* amorphous InGaZnO4 generated with a cooling rate of 3 K/ps, O atom (of those within 4 Å) whose 1s level changes most at an O vacancy (charge +2): LAK with a full core hole on r2SCAN geometries (remark: such values missed their lab check; a learned potential made the glass; some sites aren't minima in HSE06; some sites include a lasting rearrangement of the glass) onset of the O K-edge absorption (where the cross-section reaches 0.25 Mb, with 1 eV broadening, calibrated to ZnO's measured peak, mean over 16 sites) 531.74 eV, onset of the O K-edge absorption (where the cross-section reaches 0.25 Mb, with 1 eV broadening, calibrated to ZnO's measured peak, lowest of 16 sites) 530.70 eV, onset of the O K-edge absorption (where the cross-section reaches 0.25 Mb, with 1 eV broadening, calibrated to ZnO's measured peak, highest of 16 sites) 532.42 eV, scatter (1σ) of the onset of the O K-edge absorption (over 16 sites) 0.57 eV, centroid of the O K-edge absorption (over 528 to 548 eV, with 1 eV broadening, calibrated to ZnO's measured peak, mean over 16 sites) 538.41 eV, centroid of the O K-edge absorption (over 528 to 548 eV, with 1 eV broadening, calibrated to ZnO's measured peak, lowest of 16 sites) 537.76 eV